crystal & symmetry & case & functional & result \\
\hline
WSeTe & P6_3mc & neutral selenium vacancy, 24-atom simulation cell & rVV10 & calculated widest DOS gap near the Fermi level EF 0.473 eV; calculated HOMO-LUMO gap 0.473 eV \\
ZnO & - & (10-10) film, about 14 Å thick, with Cd for the outermost Zn & PBE & calculated lowest direct band-gap energy E_dir 0.442 eV \\